compound  symmetry  case  functional  remark  E_f [eV atom⁻¹]
S3 Se1 W2  P3̄m1, no. 164  P-3m1 order with 5% unlike pairs  BLYP  doubtful: it includes the strain energy of another functional's geometry  -0.74
Ni1 Pt1 W2  Pmmm, no. 47  -  PET-OMat-S (machine-learned potential)  -  -0.06
Pb4 Si1 Sn1  P3m1, no. 156  -  r²SCAN  doubtful: it includes the strain energy of another functional's geometry  0.28
C1 Ge1 Sn1  P3m1, no. 156  -  GGA-PBEsol  -  1.49